Computed values

PBE+D3(BJ) gives trigonal ordered GaP0.5As0.5 (space group P3m1, No. 156) a volume per atom of 21.9 A^3/atom. revPBE gives tetragonal NiCuAl2 (space group P4/mmm, No. 123) a volume per atom of 12.9 A^3/atom. r2SCAN+rVV10 gives hexagonal TaRuC2 (space group P-6m2, No. 187) (at 3 GPa) a volume per atom of 10.4 A^3/atom. rVV10 gives TaNbP2 (space group Imm2) a volume per atom of 16.3 A^3/atom. PET-OMat-S (machine-learned potential) predicts that monoclinic CdMnTe2 (space group Pm, No. 6) has a volume per atom of 34.1 A^3/atom. PBE predicts that monoclinic IrNi3Si4 (space group Pm, No. 6) (under biaxial strain of +1% in the (100) plane) has a volume per atom of 13.0 A^3/atom. PBE predicts that orthorhombic YSc4N5 (space group Immm, No. 71) (under biaxial strain of -3% in the (100) plane) has a volume per atom of 11.7 A^3/atom. PET-MAD-S 1.6 (machine-learned potential) gives HfWO5 (space group Pmn21) a volume per atom of 14.2 A^3/atom.